Computed values

amorphous InGaZnO4 (cooled at 3 K/ps), O atom (of a hydroxyl; neighbours Ga at 1.84 Å (which has 4 O), In at 2.12 Å (5 O); H at 1.004 Å; 1.0 Å from the defect) at interstitial H (charge +1; as a hydroxyl; nearest metals Ga at 2.4 Å, In at 2.6 Å, Zn at 2.7 Å, Zn at 2.7 Å and Ga at 2.9 Å), 1 eV broadening, energy scale calibrated to ZnO's measured peak | LAK with a full core hole on r²SCAN geometries (remark: such values missed their lab check; a learned potential made the glass) | X-ray absorption onset E_onset at the O K edge (0.25 Mb criterion): 533.49 eV | intensity-weighted mean energy of the O K-edge absorption (528–548 eV): 539.55 eV | O K-edge XANES peak energy (peak 1 of 2): 537.0 eV | energy of the 2nd of 2 peaks in the O K-edge XANES: 539.7 eV
amorphous In2O3, O atom (of a hydroxyl; neighbours In at 2.17 Å (which has 6 O), In at 2.21 Å (5 O), In at 2.38 Å (6 O); H at 0.971 Å; 0.97 Å from the defect) at interstitial H (charge +1; as a hydroxyl; nearest metals In at 2.7 Å, In at 2.7 Å, In at 2.7 Å, In at 3.2 Å and In at 3.8 Å), 1 eV broadening, energy scale calibrated to ZnO's measured peak | r²SCAN with half a core hole (remark: such values missed their lab check; a learned potential made the glass; the structure isn't a minimum in HSE06) | X-ray absorption onset E_onset at the O K edge (0.25 Mb criterion): 533.73 eV | intensity-weighted mean energy of the O K-edge absorption (528–548 eV): 540.02 eV | O K-edge XANES peak energy (peak 1 of 3): 536.3 eV | energy of the 2nd of 3 peaks in the O K-edge XANES: 539.5 eV | energy position of peak 3 of 3 in the O K-edge absorption spectrum: 544.5 eV
amorphous oxide with a metal composition of In:Ga:Zn = 10:1:1, O atom (neighbours Ga at 1.99 Å (which has 5 O), In at 2.10 Å (5 O), In at 2.16 Å (5 O), In at 2.48 Å (6 O)), no defects, quench #6, broadening = 1 eV, energy calibrated to expt. ZnO peak | r²SCAN with a full core hole (remark: such values missed their lab check; a learned potential made the glass) | X-ray absorption onset E_onset at the O K edge (0.25 Mb criterion): 532.07 eV | intensity-weighted mean energy of the O K-edge absorption (528–548 eV): 538.22 eV | O K-edge XANES peak energy (peak 1 of 2): 534.0 eV | energy of the 2nd of 2 peaks in the O K-edge XANES: 536.6 eV
amorphous In-Ga-Zn oxide (In:Ga:Zn = 2:3:1), O atom (neighbours Ga at 1.82 Å (which has 4 O), Ga at 1.86 Å (4 O), Zn at 1.91 Å (3 O); 3.62 Å from the defect) at an O vacancy (charge 0; the missing O was bonded to 2 Ga and 1 Zn; nearest metals Ga at 0.9 Å, Ga at 2.0 Å, Zn at 2.2 Å, Zn at 2.9 Å and Ga at 3.2 Å), 1 eV broadening, energy scale calibrated to ZnO's measured peak | r²SCAN with a full core hole (remark: such values missed their lab check; a learned potential made the glass; includes a lasting rearrangement of the glass) | X-ray absorption onset E_onset at the O K edge (0.25 Mb criterion): 533.07 eV | intensity-weighted mean energy of the O K-edge absorption (528–548 eV): 538.71 eV | photon energy at the only peak of the oxygen K-edge X-ray absorption spectrum: 535.6 eV
amorphous indium gallium oxide with an atomic In:Ga ratio of 1:5, O atom (neighbours Ga at 1.90 Å (which has 4 O), Ga at 1.93 Å (4 O), Ga at 2.12 Å (5 O), In at 2.20 Å (6 O)), no defects, quench #7, broadening = 1 eV, energy calibrated to expt. ZnO peak | LAK with a full core hole on r²SCAN geometries (remark: such values missed their lab check; a learned potential made the glass) | X-ray absorption onset E_onset at the O K edge (0.25 Mb criterion): 532.95 eV | intensity-weighted mean energy of the O K-edge absorption (528–548 eV): 538.71 eV | O K-edge XANES peak energy (peak 1 of 2): 534.5 eV | energy of the 2nd of 2 peaks in the O K-edge XANES: 536.9 eV
amorphous In-Ga-Zn oxide (In:Ga:Zn = 1:4:1), O atom (neighbours Ga at 1.86 Å (which has 4 O), Ga at 1.96 Å (3 O), In at 2.14 Å (6 O); 2.28 Å from the defect) at an O vacancy (charge 0; the missing O was bonded to 3 Ga; nearest metals Ga at 1.2 Å, Ga at 1.7 Å, Ga at 3.0 Å, Zn at 3.1 Å and Ga at 3.5 Å), 1 eV broadening, energy scale calibrated to ZnO's measured peak | LAK with a full core hole on r²SCAN geometries (remark: such values missed their lab check; a learned potential made the glass) | X-ray absorption onset E_onset at the O K edge (0.25 Mb criterion): 532.33 eV | intensity-weighted mean energy of the O K-edge absorption (528–548 eV): 538.50 eV | O K-edge XANES peak energy (peak 1 of 3): 533.9 eV | energy of the 2nd of 3 peaks in the O K-edge XANES: 538.5 eV | energy position of peak 3 of 3 in the O K-edge absorption spectrum: 545.7 eV
amorphous In-Ga-Zn oxide (In:Ga:Zn = 4:1:1), hydroxyl's O at interstitial H (charge +1) | r²SCAN with a full core hole (remark: such values missed their lab check; a learned potential made the glass; some sites aren't minima in HSE06; some sites include a lasting rearrangement of the glass) | photon energy at which the O K-edge absorption cross-section rises to 0.25 Mb (mean of 30 sites, 1 eV broadening, calibrated on the experimental ZnO peak): 533.28 eV | lower end of the range of oxygen K-edge onsets across 30 sites (defined at 0.25 Mb, 1 eV spectral broadening, energy axis calibrated with the measured ZnO peak): 532.62 eV | O K-edge XANES onset energy (maximum across 30 sites, 0.25 Mb cross-section criterion, 1 eV broadening, energy scale aligned with the measured ZnO peak): 534.05 eV | 1σ(E_onset) for O K-edge absorption over 30 sites: 0.33 eV | site-averaged O K-edge XANES onset energy (4 sites with 2 In nearest neighbors, 0.25 Mb cross-section criterion, 1 eV broadening, energy scale aligned with the measured ZnO peak): 533.02 eV | photon energy at which the O K-edge cross-section first reaches 0.25 Mb, averaged over the 4 sites bonded to 2 In and 1 Ga (1 eV broadening, calibrated to the measured ZnO peak): 533.47 eV
Ga2O3 in the amorphous state, O atom (neighbours Ga at 1.82 Å (which has 4 O), Ga at 1.91 Å (4 O), Ga at 2.00 Å (5 O)), no defects, quench #5, broadening = 1 eV, energy calibrated to expt. ZnO peak | r²SCAN with half a core hole (remark: such values missed their lab check; a learned potential made the glass) | X-ray absorption onset E_onset at the O K edge (0.25 Mb criterion): 532.52 eV | intensity-weighted mean energy of the O K-edge absorption (528–548 eV): 539.36 eV | O K-edge XANES peak energy (peak 1 of 3): 534.3 eV | energy of the 2nd of 3 peaks in the O K-edge XANES: 537.9 eV | energy position of peak 3 of 3 in the O K-edge absorption spectrum: 542.2 eV